Simulation summary

We ran HSE06-D3(BJ)//r²SCAN+rVV10 on the ligand transfer F* + CH3COCl → Cl* + CH3COF, which hands Cl to a top Zn atom (originally bonded to 4 F and 1 O) on fluorinated wurtzite ZnO(101̄0) with 11.9 F/nm² (lateral cell area of 1.34 nm²) (remark: r2SCAN+rVV10 missed its lab check on barriers; a higher saddle may lie on the way; a more strongly bound state lies off this path; the barrier may be largely the molecule's release from another site; the surface is metastable, as it has a lower form) and found that its overall barrier (largest rise from any state to a later one, desorption included) is 0.58 eV. We ran RPBE//r²SCAN+rVV10 on the reaction O-H* + Ta(OEt)5 → O-Ta(OEt)4* + EtOH (first ligand exchange) on α-cristobalite SiO₂(101) with a single-silanol density of 4.9 nm⁻² (periodic cell with a 1.63 nm² cross section) (remark: r2SCAN+rVV10 missed its lab check on barriers; the path ends above the lowest product, and the step's own rise may be far lower) and found that its overall barrier (largest rise from any state to a later one, desorption included) is 0.49 eV. We ran RPBE on rescaled rev-vdW-DF2 geometries on N in-diffusion at Si/Ti-terminated Ti₅Si₃(0001) (adsorbed nitrogen at 4.2 atoms per nm² (2 per cell), only the most loosely bound atom below the surface, moving from its most favorable site at most 2.15 Å deep to the most favorable one between 2.15 and 4.3 Å deep) (remark: not checked against measurements) and found that its overall barrier (without zero-point energy) is 2.48 eV. When near-surface diffusion of H away from the bulk in Al/Ru-terminated RuAl(110) (1.3 H atoms/nm², from the lowest-energy site at a depth of 2.15–4.3 Å to the lowest-energy site within 2.15 Å below the surface) is calculated with rev-vdW-DF2 (remark: not checked against measurements), the overall barrier (without zero-point energy) is 0.23 eV, the zero-point correction to the barrier is -0.06 eV and the rate prefactor (300 °C) is 1.1e+13 s⁻¹. When the ligand transfer F* + SiCl4 → Cl* + SiFCl3, which hands Cl to a top In atom (originally bonded to 6 F) on InF₃ (011̄2) surface (lateral cell area of 1.17 nm²) is calculated with ωB97M-V//r²SCAN+rVV10 (remark: r2SCAN+rVV10 missed its lab check on barriers; a more strongly bound state lies off this path), the overall barrier (largest rise from any state to a later one, desorption included) is 0.33 eV. When the ligand transfer F* + Ti(NMe2)4 → NMe2* + TiF(NMe2)3, which hands NMe2 to a top Hf atom (originally bonded to 6 F) on HfF₄ (100) surface (lateral cell area of 1.52 nm²) is calculated with rev-vdW-DF2//r²SCAN+rVV10 (remark: r2SCAN+rVV10 missed its lab check on barriers; a higher saddle may lie on the way; a lower path may exist; a more strongly bound state lies off this path), the overall barrier (largest rise from any state to a later one, desorption included) is 1.07 eV. We ran RPBE//r²SCAN+rVV10 on the ligand transfer F* + BCl3 → Cl* + BFCl2, which hands Cl to a top Al atom (originally bonded to 6 F) on α-AlF₃(011̄2) at the hexacoordinated surface site (lateral cell area of 1.92 nm²) (remark: r2SCAN+rVV10 missed its lab check on barriers; a lower path may exist; a more strongly bound state lies off this path) and found that its overall barrier (largest rise from any state to a later one, desorption included) is 0.95 eV. When the etch step *OH + *OH → *O + H2O(g) (H2O forming from OH and a neighbouring OH; once the site has reacted with 2 HF) on bare tetragonal SrTiO3(001), TiO2-ended (1.21 nm² cell) is calculated with HSE06-D3(BJ)//r²SCAN+rVV10 (remark: not checked against measurements; a higher saddle may lie on the way; the initial surface may have a lower form), the overall barrier (largest rise from any state to a later one, desorption included) is 1.38 eV. We ran RPBE on rescaled rev-vdW-DF2 geometries on F diffusion in Ir toward the stepped (211) surface (adsorbed fluorine at 9.6 atoms per nm² (7 per cell), only the most loosely bound atom below the surface, moving from its most favorable site between 2.15 and 4.3 Å deep to the most favorable one at most 2.15 Å deep) (remark: not checked against measurements; the saddle leads to a state with a displaced host atom) and found that its overall barrier (without zero-point energy) is 0.00 eV. When the reaction O-H* + HfCp(NMe2)3 → O-Hf(C5H5)(NMe2)2* + HNMe2 (first ligand exchange) on HfO₂ (amorphous, OH coverage 6.7 nm⁻²) (periodic cell with a 1.19 nm² cross section) is calculated with HSE06-D3(BJ)//r²SCAN+rVV10 (remark: r2SCAN+rVV10 missed its lab check on barriers; no saddle was found; one patch of a glass that a learned potential made; the barrier from the intact adsorbed state is unknown), the overall barrier (largest rise from any state to a later one, desorption included) is 0.46 eV. We ran ωB97M-V//r²SCAN+rVV10 on the ligand transfer F* + AlCl3 → Cl* + AlFCl2, which hands Cl to a top Ga atom (originally bonded to 3 F and 2 O) on F-terminated β-Ga₂O₃(010) (11.6 F/nm²) (lateral cell area of 1.37 nm²) (remark: r2SCAN+rVV10 missed its lab check on barriers; a higher saddle may lie on the way; a more strongly bound state lies off this path; the surface is metastable, as it has a lower form) and found that its overall barrier (largest rise from any state to a later one, desorption included) is 1.97 eV. When outward diffusion of H at the Si/Ti-terminated TiSi(210) surface (axes b < c < a, the most weakly bound atom of an adsorbed layer of 10.3 H atoms/nm² (10 per cell), with the others left on the surface, from its most stable site 2.15 to 4.3 Å deep to that up to 2.15 Å deep) is calculated with rev-vdW-DF2 (remark: not checked against measurements; the saddle leads to a state with another adatom moved), the overall barrier (without zero-point energy) is 0.75 eV, the zero-point correction to the barrier is 0.02 eV and the rate prefactor (300 °C) is 9.4e+12 s⁻¹. We ran RPBE on rescaled rev-vdW-DF2 geometries on O penetration into stepped Ru(101̄5) (O coverage 4.9 nm⁻² (5 per cell), least strongly bound atom, lowest-energy adsorption site → lowest-energy subsurface site (depth ≤ 2.15 Å), others stay on the surface) (remark: not checked against measurements) and found that its overall barrier (without zero-point energy) is 2.16 eV. We ran r²SCAN+rVV10 on the etch step *Ge + *OH + HBr(g) → *Ge-Br + H2O(g) (HBr turning OH into H2O; once the site has reacted with 1 HBr) on adsorbate-free rutile GeO₂(110) (periodic slab with a lateral area of 1.07 nm²) (remark: not checked against measurements; a better way to the gas may need less; sensitive to the slab's thickness) and found that its overall barrier (largest rise from any state to a later one, desorption included) is 2.28 eV. We ran RPBE//r²SCAN+rVV10 on the reaction O-H* + Hf(NEtMe)4 → O-Hf(NEtMe)3* + HNEtMe (first ligand exchange) on monoclinic ZrO₂(1̄11) surface, hydroxylated to 2.3 terminal OH nm⁻² and 2.3 bridging OH nm⁻², with 2.3 H₂O nm⁻² (1.33 nm² slab cell) (remark: r2SCAN+rVV10 missed its lab check on barriers; a higher saddle may lie on the way; the path ends above the lowest product, and the step's own rise may be far lower; the saddle covers only a later part of the step) and found that its overall barrier (largest rise from any state to a later one, desorption included) is 1.10 eV. When the etch step (*Ge)2(*GeH)Ge• + Cl2(g) → (*Ge)2(*GeH)GeCl + Cl(g) (the dangling bond taking Cl from Cl2) on Ge(100)-(2×1), with one H on each dimer atom (1.28 nm² cell) is calculated with r²SCAN+rVV10 (remark: this method missed its lab check on barriers; no saddle was found; other bonds change too; semilocal DFT tends to lower or remove radicals' barriers; the barrier from the intact adsorbed state is unknown), the overall barrier (largest rise from any state to a later one, desorption included) is 1.64 eV.